Formula & Space group & System & Functional & Remark & Result \\
\hline
Cs2BaCaZnSe4 & Cm & - & AM05 & doubtful: it includes the strain energy of another functional's geometry & energy of mixing ΔE$_{mix}$ (reference states: Cs$_2$BaZn$_2$Se$_4$ and Cs$_2$BaCa$_2$Se$_4$, both in space group C2/m) 5.130 meV/atom \\
LiPbNO & R3m & on the lattice of LiGeNO & LDA & doubtful: the gap is so narrow that the bands may be crossed or inverted & theoretical lowest direct bandgap 0.106 eV \\
Ga$_2$Te$_3$ & I4$_1$md & +1.5% biaxial strain in the (001) plane & optPBE-vdW & - & strain energy 2.477 meV/atom; average in-plane stress (σ$_{xx}$ + σ$_{yy}$)/2 (tensile > 0) 0.743 GPa \\
In3NPSb & P3m1 & - & LDA & - & formation energy per atom 0.07 eV/atom \\
AgAcPH & P4/nmm & +1.2% shear strain between [100] and [001] & r²SCAN & - & lowest zone-centre optic mode frequency (negative when imaginary) 62.63 cm-1 \\
SnCSi6 & Cm & - & optB86b-vdW & - & electronic density of states near the Fermi level (within about 0.4 eV) 0.155 states/eV per atom \\
PtAl$_3$ & R$\bar{3}$m & - & SOGGA & - & electronic density of states near the Fermi level (within about 0.2 eV) 0.296 states/eV per atom; average electron speed at the Fermi level 7.324 10⁵ m/s \\
LaAl$_2$C$_2$ & P$\bar{3}$m1 & - & GGA-PBEsol & - & formation energy per atom -0.29 eV/atom \\
MgYAuGa & F-43m & - & LDA & - & electronic density of states near the Fermi level (within about 0.2 eV) 0.299 states/eV per atom; average electron speed at the Fermi level 8.978 10⁵ m/s \\
Mo$_2$WSe$_6$ & Cm & at 0.5 GPa & GLLB-SC & - & theoretical lowest direct bandgap 1.649 eV \\
Mg$_2$Ge$_2$PBi$_3$ & C2 & +4.5% shear strain between [001] and [010] & AM05 & - & theoretical energy band gap 0.00 eV \\
CuGaGe$_2$O$_6$ & R3 & - & SevenNet-l3i5 (machine-learned potential) & - & lowest zone-centre optic mode frequency (negative when imaginary) 86.47 cm-1 \\